According to r2SCAN+rVV10, PdZrF8 (#4) has an E_form of -2.63 eV/atom.
According to DFT-r2SCAN, Y7Ge (#14) (ISPIN = 1) has an E_form of -0.22 eV/atom.
At the DFT-r2SCAN level, LaPd2Al3 (#191) shows an E_form of -0.88 eV/atom.
According to r2SCAN+rVV10, Ga2Te (C2/m) has an E_form of -0.25 eV/atom.
According to DFT-r2SCAN, BaLaYHfO6 (#4) has an E_form of -3.69 eV/atom.
According to r2SCAN+U+rVV10, NiSbO(PO4) (P-1) has an E_form of -1.85 eV/atom.
At the r2SCAN+rVV10 level, ZrRuP2 (Pmn21) shows an E_form of -0.93 eV/atom.
At the r2SCAN+rVV10 level, MgCoS2 (#160) shows an E_form of -1.00 eV/atom.
At the DFT-r2SCAN level, La3Au5Si2 (#6) shows an E_form of -0.85 eV/atom.
At the r2SCAN+rVV10 level, NiAlAsSe (#164) shows an E_form of -0.43 eV/atom.
At the DFT-r2SCAN level, Co2GaAs (P-6m2) shows an E_form of -0.04 eV/atom.
According to DFT-r2SCAN, FeSi3 (#69) has an E_form of -0.12 eV/atom.